## LiNp2MoO8 (space group Cmmm)
r2SCAN meta-GGA results
formation enthalpy: -2.75 eV per atom

## K5AgO2S (space group P4/mmm)
r²SCAN+rVV10 results
formation enthalpy: -1.15 eV per atom

## Ca5Mg4In (space group P4/mmm)
r2SCAN meta-GGA results
formation enthalpy: -0.19 eV per atom

## Ca2GaGe3 (space group Cm)
r2SCAN meta-GGA results
formation enthalpy: -0.45 eV per atom

## TlAuSe (space group Pmma)
r²SCAN+rVV10 results
formation enthalpy: -0.28 eV per atom

## BaPtAl4 (space group Pmma)
r2SCAN meta-GGA results
formation enthalpy: -0.62 eV per atom

## La4Pd9Al24 (space group P-1)
r2SCAN meta-GGA results
formation enthalpy: -0.73 eV per atom

## Pd5SiSb (space group P4/mmm)
r2SCAN meta-GGA results
formation enthalpy: -0.54 eV per atom

## Li4Ni2(HPO4)3(PO4) (space group P1)
r²SCAN+U results
formation enthalpy: -2.11 eV per atom

## BaNiSn2Ge (space group I4mm)
r2SCAN meta-GGA results
formation enthalpy: -0.47 eV per atom

## K4ZnW3O12 (space group P-1)
r2SCAN meta-GGA results
formation enthalpy: -2.31 eV per atom

## C20H14Cl2 (space group P2_1/c)
r²SCAN+rVV10 results
formation enthalpy: -0.05 eV per atom